Zr4BS3 [Cmmm]; DFT-r2SCAN; shear modulus 70.7 GPa; Young's modulus (Y) 180 GPa; Poisson coefficient 0.27; D_calc 5.61 g/cc; incompressibility K 130 GPa; universal anisotropy factor AU 1.1
Ba4CaZn5 [P4/mmm]; DFT-r2SCAN; shear modulus 15.7 GPa; Young's modulus (Y) 38.8 GPa; Poisson coefficient 0.24; D_calc 4.78 g/cc; incompressibility K 24.4 GPa; universal anisotropy factor AU 0.18
Sr2Ru3O8 [C2/m, No. 12]; DFT-r2SCAN; shear modulus 30.5 GPa; Young's modulus (Y) 84.7 GPa; Poisson coefficient 0.39; D_calc 5.60 g/cc; incompressibility K 124 GPa; universal anisotropy factor AU 4.6
BaAgAuZn [R3m]; DFT-r2SCAN; shear modulus 20.0 GPa; Young's modulus (Y) 52.8 GPa; Poisson coefficient 0.32; D_calc 8.16 g/cc; incompressibility K 48.4 GPa; universal anisotropy factor AU 0.39
Cs2SiSe2S [C2/m, No. 12]; r2SCAN+rVV10; shear modulus 7.4 GPa; Young's modulus (Y) 19.3 GPa; Poisson coefficient 0.31; D_calc 3.80 g/cc; incompressibility K 16.4 GPa; universal anisotropy factor AU 3.3
Ti2CoRh [P4/mmm, No. 123]; DFT-r2SCAN; shear modulus 78.3 GPa; Young's modulus (Y) 206 GPa; Poisson coefficient 0.31; D_calc 7.61 g/cc; incompressibility K 184 GPa; universal anisotropy factor AU 0.01
Sr4P2BrCl [P2/m, No. 10]; r2SCAN+rVV10; shear modulus 22.4 GPa; Young's modulus (Y) 55.4 GPa; Poisson coefficient 0.24; D_calc 3.60 g/cc; incompressibility K 34.5 GPa; universal anisotropy factor AU 0.24
CdPtRh2O6 [Cmmm, No. 65]; DFT-r2SCAN; shear modulus 73.6 GPa; Young's modulus (Y) 198 GPa; Poisson coefficient 0.34; D_calc 8.84 g/cc; incompressibility K 208 GPa; universal anisotropy factor AU 0.76
Ti2NiP2 [P63/mmc, No. 194]; DFT-r2SCAN; shear modulus 82.2 GPa; Young's modulus (Y) 212 GPa; Poisson coefficient 0.29; D_calc 5.17 g/cc; incompressibility K 159 GPa; universal anisotropy factor AU 0.31
Nb2VCo9 [P4/mmm, No. 123]; DFT-r2SCAN; shear modulus 109 GPa; Young's modulus (Y) 282 GPa; Poisson coefficient 0.30; D_calc 9.19 g/cc; incompressibility K 229 GPa; universal anisotropy factor AU 1.5
MgPd3In3 [R-3m, No. 166]; DFT-r2SCAN; shear modulus 36.4 GPa; Young's modulus (Y) 97.9 GPa; Poisson coefficient 0.35; D_calc 8.58 g/cc; incompressibility K 106 GPa; universal anisotropy factor AU 1.2
MnRuPtZn [F-43m, No. 216]; DFT-r2SCAN; shear modulus 90.8 GPa; Young's modulus (Y) 236 GPa; Poisson coefficient 0.30; D_calc 12.5 g/cc; incompressibility K 198 GPa; universal anisotropy factor AU 1.2